First-principles data

TaN (P-6m2, #187), (10-10) cleavage through a layer of substitutional Pd on Ta sites, WC prototype, Pd coverage 2.95 nm⁻², i.e. 1 Pd per 4 primitive in-plane cells, charge-neutral supercell, cut through an interplanar gap of 1.70 Å, one face N-terminated and the other Ta-terminated
functional: RPBE on rescaled r2SCAN geometries
remark: not checked against measurements; may be of another magnetic state
change in the work of rigid separation from the pure host value, per palladium atom: -3.96 eV
rigid-block cohesive strength estimated at the separation of maximum traction in r2SCAN: 36.8 GPa
relative change in maximum cleavage stress with respect to the pristine crystal, estimated at the separation where the r²SCAN traction peaks: -33.5 %